Calculated properties

formula  symmetry  case  method  remark  result
CH3OH adsorbed on the Ru(10-15) surface at an ethylbenzene precoverage of 1.8 nm⁻²  -  1.69 nm² cell, PhEt: ethylbenzene  r2SCAN+rVV10//rev-vdW-DF2  the same calculation in rev-vdW-DF2 missed its lab check on clean surfaces  ΔE_ads (negative for stable adsorption) -0.79 eV
polar orthorhombic ZrO2 with Ti substituting for 6.25% of the cations  -  (111) film at -3% biaxial strain, one quasi-random Zr30Ti2O64 cell, uniform polarization reversal with the polar and spacer layers swapping roles  r2SCAN+rVV10  not checked against measurements  end-point energy difference of the switching path (final minus initial) at fixed dopant arrangement 0.0 meV per formula unit; P_s = ΔP/2 along the c axis 61.7 μC/cm²; out-of-plane spontaneous polarization 37.2 μC/cm²
D024 ZrPt3  P63/mmc  r2SCAN structure  r2SCAN+SOC  -  areal ballistic conductance for transport normal to the (0001) plane 0.147 ×10¹⁵ S/m²; areal ballistic conductance for transport normal to the (10-10) plane 0.0869 ×10¹⁵ S/m²; areal ballistic conductance for transport normal to the (11-20) plane 0.0872 ×10¹⁵ S/m²; areal ballistic conductance for transport normal to the (10-11) plane 0.103 ×10¹⁵ S/m²
bare Ta(110)  -  ordered monolayer of the thiol C2H6S (R-SH → RS* + ½ H2, R = ethyl), 5.21 molecules per nm², 2 per cell  rev-vdW-DF2  not checked against measurements  grafting energy per molecule from the vapour onto the ungrafted surface (favourable when negative) -2.74 eV; ΔE_rxn per unit area (vs uncoated surface + gas, negative if exothermic) -14.3 eV/nm²; bare-surface work function Φ_0 5.01 eV
diamond cubic Si  Fd-3m  C on Si's site next to interstitial F, charge +1, C1 but nearly Cs symmetry, atom: the defect's F, with 2 Si as neighbours  r2SCAN  -  Einstein wavenumber ν̃_E in the stiffest direction with the remaining atoms held fixed 524 cm-1; Einstein wavenumber along the intermediate principal axis (all other atoms fixed) 182 cm-1; ν̃_E (softest axis, all other atoms fixed) 143 cm-1
WSi2  I4/mmm, no. 139  Si-site Sn (Sn_Si), rich limits set by the pure elements or spontaneous vacancies, ignoring other compounds  optB86b-vdW on r2SCAN geometries  not checked against measurements; may not be converged with the cell's size  solution energy of Sn under W-rich conditions, relative to bulk Sn 1.73 eV; solution energy of Sn under Si-rich conditions, relative to bulk Sn 2.19 eV
Al–CH3 bond cleavage in adsorbed Al(CH3), giving Al* + CH3*, on Al/Rh-terminated RhAl(110)  -  -  r2SCAN+rVV10//rev-vdW-DF2  this method puts whole depositions too far uphill  energy change of the surface reaction, each species adsorbed on its own 0.90 eV
the aqueous cleavage of the Si-N bond of Si(OSiH3)3-NHSiH3 (a cluster model of silicon oxynitride) by water  -  3 further explicit waters, in pure water, associative path  PBE0-D3(BJ)/SMD//B3LYP-D4  this method missed its lab check; ωB97M-V's Si-N barriers are far below those from measured etch rates  Gibbs energy of activation at 25 °C taken as the largest increase from the reactants or any preceding minimum 77.5 kJ/mol; log10 of the Eyring rate constant per bond (s⁻¹) in pure water at 25 °C -0.8
amorphous InGaZnO4 (cooled at 270 K/ps)  -  In atom (bonded to 5 O and 1 H; to 6 O without the defect; 1.92 Å from the defect) at an O vacancy holding one H (charge +1; as H on metal; the missing O was bonded to 1 In, 1 Ga and 2 Zn; nearest metals Zn at 1.6 Å, In at 2.2 Å, Zn at 2.6 Å, Ga at 3.1 Å and In at 3.4 Å)  HSE06 on r2SCAN geometries  such values missed their lab check, which had only other elements; a learned potential made the glass; includes a lasting rearrangement of the glass  ¹¹⁵In quadrupolar coupling constant C_Q -96 MHz
calcium- and oxygen-doped cubic rocksalt Al0.67Sc0.33N (8.33% of cation sites and 8.33% of anion sites, respectively)  -  stress-free, one quasi-random Al28Sc16Ca4N44O4 cell  r2SCAN  the same calculation in HSE06 missed its lab check  calculated E_g (counting any defect levels) 1.88 eV
the gas-phase dissociative ionization e⁻ + AlH(NMe2) → Al(NMe2)⁺ + H + 2 e⁻  -  -  CCSD(T)//ωB97X-D3(BJ)  not checked against measurements  thermochemical onset at 0 K 9.67 eV
sinoite (Si2N2O)  -  Si-site Al (Al_Si), net spin 2 μB at charge +1 and 1 μB at charge 0  HISS  such barriers missed their lab check, and real ones can be far lower  hole capture barrier E_b (classical, CCD, initial charge state q = 0) 0.10 eV
GaP  -  Ga-site La (La_Ga), neutral, 1e20 defects/cm³  PBEsol (partly with r2SCAN force constants) + T-matrix and Boltzmann transport  the same calculation in r2SCAN missed its lab check; from a small supercell, whose images affect the defect strongly; rough, as an atom is too loosely held to be harmonic  mean inverse phonon lifetime at 0.5 THz from the defect mass difference alone 0.011 ns⁻¹; mean inverse phonon lifetime at 1 THz from the defect mass difference alone 0.25 ns⁻¹; mean inverse phonon lifetime at 1.5 THz from the defect mass difference alone 2.4 ns⁻¹; mean inverse phonon lifetime at 2 THz from the defect mass difference alone 31 ns⁻¹; mean inverse phonon lifetime at 3 THz from the defect mass difference alone 24 ns⁻¹
Ga-doped wurtzite AlN with Ga on 16.7% of cation sites  -  stress-free, one quasi-random Al40Ga8N48 cell  r2SCAN+rVV10  -  crystal density 3.794 g/cm^3; effective polar phonon frequency (⊥ c) 657 cm-1; effective polar phonon frequency along the c axis 609 cm-1
EtCp adsorbed on Ir(111)  -  -  rev-vdW-DF2  -  Bader charge on the adsorbate (net) -0.08 e; ΔWF on adsorption, 1.03 nm² per adsorbate -1.29 eV; highest adsorbate normal-mode frequency (harmonic approximation) 3093 cm-1
H2 adsorbed on Rh(111) precovered with 1.3 acac per nm²  -  1.57 nm² cell, acac: acetylacetonate  optB88-vdW//rev-vdW-DF2  the same calculation in rev-vdW-DF2 missed its lab check on clean surfaces; it may split as it lands  ΔE_ads (negative for stable adsorption) -0.38 eV
polar orthorhombic (Pca21) ZrO2  -  (001) film at 0% biaxial strain, uniform polarization reversal through the tetragonal structure  PBEsol  not checked against measurements  activation barrier for ferroelectric switching 43.7 meV per formula unit; P_s = ΔP/2 along the c axis 54.5 μC/cm²
the gas-phase reaction W(NH2)5 → W(NH2)4 + NH2  -  -  CCSD(T)//PBE0-D3(BJ)  not checked against measurements; a ground state's spin is unsure  bond dissociation enthalpy at 298 K 336.5 kJ/mol
amorphous SiO2 with a surface OH concentration of 4.1 × 10¹⁴ cm⁻²  -  etch step (*O)3Si(OH) + H2O(g) + NH3(g) → (*O)2Si(OH)2 + *OH + NH3(g) (H2O breaking the Si-O back bond, with NH3 as the proton's relay), at the Si that starts bonded to O at 1.59, O at 1.62, O at 1.64 and O at 1.65 Å, whose 1.62 Å bond breaks, 1.45 nm² cell  r2SCAN+rVV10  not checked against measurements; one patch of a glass that a learned potential made; one site of one small amorphous model; the surface is metastable, as it has a lower form  total binding energy of the two coadsorbed reactants relative to the free molecules and surface (negative if bound) -1.59 eV; energy of reaction for infinitely separated reactants and products 0.11 eV; energy of reaction for the most favourable site examined, with reactants and products at infinite separation -1.29 eV; adsorbed product complex energy with respect to the isolated reactants -0.73 eV
the gas-phase reaction AsMe3 + H2O → AsMe2(OH) + CH4  -  -  PBE0-D3(BJ)  -  transition-state imaginary wavenumber (magnitude) 790 cm-1; TS O-H bond distance (cleaving bond) 1.082 Å; TS As-C bond distance (cleaving bond) 2.507 Å; forming C-H bond length in the transition state 1.558 Å; forming As-O bond length in the transition state 2.155 Å
Na3AgIn2  Fd-3m  r2SCAN structure  HSE06  -  product of bulk resistivity and electron mean free path, ρ₀λ, for constant mean free path 34.6 ×10⁻¹⁶ Ω m²
adsorbate-free IrO2(110)  -  etch step Cl2(g) → 2 Cl (each on 1 Ir) (Cl2 breaking its Cl-Cl bond), 1.20 nm² cell  r2SCAN+rVV10  the saddle may be that of another motion  ZPVE correction to the activation barrier from the adsorbed state 0.00 eV; zero-point energy correction to the transition-state energy, relative to the separated reactants 0.03 eV
dissociative electron attachment to gas-phase CHBr2 yielding CHBr⁻ + Br  -  -  PBE0-D3(BJ)//ωB97X-D3(BJ)  not checked against measurements  thermochemical onset at 0 K 1.69 eV
gas-phase DEA channel Mo(C4H6)(CO) + e⁻ → Mo(C4H6)⁻ + CO  -  ligand: butadiene  B2GP-PLYP-D3(BJ)//ωB97X-D3(BJ)  not checked against measurements; a ground state's spin is unsure  thermochemical onset at 0 K 1.94 eV
NiSi2  -  B step (close-packed, with a triangular microfacet) on the (111) surface, fluorite structure, unreconstructed, terrace ending in a whole Si-Ni-Si layer, one layer high, from the vicinal (221) surface with terraces 11.0 Å wide, second lowest-energy edge termination in PBEsol at midway chemical potentials, whose least coordinated atom is Ni with 4 neighbours, with 1 fewer Si atom per period than the crystal and its terraces would have  LDA on rescaled PBEsol geometries  rough, as it depends on the slab's thickness; such dipoles came out smaller than the few measured ones  step-edge dipole p_step per unit cell along the step (positive if the work function drops) -0.216 D
pristine W(110)  -  surface W atom (bonded to H and 10 W, and to C of the adsorbate; 0.1 Å above the adsorbate-free surface's top heavy atom; one of 4 alike) beside intact adsorbed RuCp2, coverage 0.88 per nm²  r2SCAN on r2SCAN+rVV10 geometries  partly dissociated, with a bond stretched by over 18%  ground-state partial charge on W from Bader analysis 0.17 e; Bader charge on W in the core-hole state, including the charge of the hole -0.42 e; spread of the W 4f7/2 initial-state shifts across like atoms (highest minus lowest) 0.34 eV
RuO4* on Al-terminated RuAl(100) precovered by CH3* at 6.5 nm⁻²  -  1.07 nm² cell  optB88-vdW//rev-vdW-DF2  the same calculation in rev-vdW-DF2 missed its lab check on clean surfaces; the surface itself rearranges; the layer rearranges into a higher form than its reference, and a lower one may exist  ΔE_ads (negative for stable adsorption) -6.51 eV; ΔE_ads relative to the clean surface (positive = weaker adsorption) 1.83 eV
wurtzite Zn0.67Mg0.33O doped with La (12.5% of cation sites), charge-compensated by cation vacancies (6.25% of cation sites)  -  stress-free, one quasi-random Zn23Mg16La6O48 cell, single domain  PBEsol  not checked against measurements  stress-form piezoelectric constant (e33) 1.35 C/m²; stress-form piezoelectric constant (e31) -0.28 C/m²; stress-form piezoelectric constant (e15) -0.34 C/m²; thin-film piezoelectric stress constant e31,f (clamped) -0.95 C/m²
MoO2(HCl)NCl adsorbed on Mo/N-terminated β-Mo2N(001)  -  -  optB88-vdW//rev-vdW-DF2  the same calculation in rev-vdW-DF2 missed its lab check; some starts fell apart, so it may be short-lived  formation energy E_f with respect to solid molybdenum and gaseous HCl, NH3, H2O and H2 -4.51 eV
bare tungsten(110) versus amorphous SiO2, OH coverage 4.1 nm⁻²  -  initial uptake of isopropoxodimethylaluminium after the inhibitor acetic acid (100 Pa; a layer with a one-molecule gap in each cell wherever it stays), precursor at 10 Pa  transition-state theory on optB88-vdW//r2SCAN+rVV10 (no better than guessing on published processes)  r2SCAN+rVV10 missed its lab check on sticking probabilities; first steps on ideal surfaces, not a film's selectivity; one patch of a glass that a learned potential made; the reference surface relaxed to a lower form; the slab has a lower form; this approach missed its lab check on selectivity; uptake on W(110) is rough  decadic logarithm of the uptake rate ratio r(W(110))/r(SiO2) at 150 °C -23.7
GaN  -  Ga-site Ge (Ge_Ga), in the growth that favours it most, with chemical potentials relative to the elements of 0 eV for Ge and -0.27 eV for Ga  r2SCAN with HSE06 band edges + a hydrogenic model with r2SCAN's band mass  not checked against measurements  charge-state 0 formation energy (E_F at the VB maximum) 1.77 eV
amorphous indium gallium zinc oxide with an atomic ratio of In:Ga:Zn = 1:3:2  -  Ga atom (bonded to 4 O; to 6 O without the defect; 2.21 Å from the defect) at an O vacancy holding one H (charge -1; as H on metal; the missing O was bonded to 2 In, 1 Ga and 1 Zn; nearest metals In at 2.0 Å, In at 2.2 Å, Ga at 2.2 Å, Zn at 2.3 Å and Ga at 3.5 Å)  r2SCAN  not checked against measurements; a learned potential made the glass; metals trap two of the electrons, and in HSE06 such forms are almost never as stable as charge +1; without the cell's charged background, about 0.2 eV higher per unit of positive charge; with the core hole its sign may differ  initial-state ΔBE(Ga 1s) vs. the Ga mean in the defect-free film 0.00 eV; initial-state chemical shift of the Ga 1s XPS binding energy from the same atom's defect-free value 0.45 eV